DFT results

Task: estimate the r²SCAN+rVV10 result for Rb3Bi3SnS8 in R-3m.
Answer: 4p orbital population per Rb atom (occupied states) 6.0, band center ε_4p − E$_{VBM}$ of occupied Rb states -10.50 eV, 6s orbital population per Bi atom (occupied states) 2.0, band center ε_6s − E$_{VBM}$ of occupied Bi states -9.52 eV, 6p orbital population per Bi atom (occupied states) 2.1 and 5s orbital population per Sn atom (occupied states) 1.2